Calculated properties

bond scission of adsorbed CH3NC(CH3)O that gives CH3C(O)NCH2* and H* on ruthenium (10-15) / rev-vdW-DF2 (remark: not checked against measurements) / reaction energy with each species adsorbed separately: -0.02 eV